Crystal, System, Functional, Remark, Result
a-In–Ga–Zn–O with cation ratio In:Ga:Zn = 3:1:2, "In atom (neighbours O at 2.04, 2.08, 2.19 and 2.20 Å; nearest metal Zn at 3.01 Å; 1.9 Å from the defect) with the most spin in its sphere at an O vacancy (charge +1; the missing O was bonded to 4 In; nearest metals In at 1.9 Å, In at 2.2 Å, In at 2.3 Å, In at 2.4 Å and Ga at 3.4 Å)", HSE06 on r2SCAN geometries, not checked against measurements; a learned potential made the glass; it may ionize in a larger cell; this method's Ga and In couplings were 30 to 70% too small in two measured radicals; the isotropic part lacks core polarization, isotropic part of the ¹¹⁵In hyperfine tensor 2848 MHz; smallest-magnitude principal value of the ¹¹⁵In hyperfine tensor 2767 MHz; intermediate-magnitude principal value of the ¹¹⁵In hyperfine tensor 2773 MHz; A_max(¹¹⁵In) (hyperfine principal value of largest magnitude) 3004 MHz
amorphous Ga-Zn oxide (Ga:Zn = 5:1), "Ga atom (neighbours O at 1.79, 1.79 and 1.83 Å; nearest metal Ga at 2.73 Å; 1.98 Å from the defect) at an O vacancy holding one H (charge 0; as H on metal; the missing O was bonded to 2 Ga and 1 Zn; nearest metals Ga at 1.8 Å, Ga at 2.0 Å, Zn at 2.4 Å, Ga at 3.1 Å and Ga at 3.1 Å)", r²SCAN, a learned potential made the glass; this form is never the stable one in HSE06, s-like net spin within the atom's PAW radius 0.029 electrons; p-electron spin moment of the atom within its PAW sphere 0.076 electrons; d contribution to the atomic spin moment inside the PAW sphere 0.020 electrons